Calculated properties

anatase TiO2, (101) film at -1% biaxial strain, space group C2/m by r²SCAN+rVV10 (remark: not checked against measurements) => mean bond length of Ti 1.939 Å, shortest bond of Ti 1.912 Å, effective coordination number of Ti 6, largest displacement of Ti from its ideal site 0.03 Å, largest displacement of O from its ideal site 0.02 Å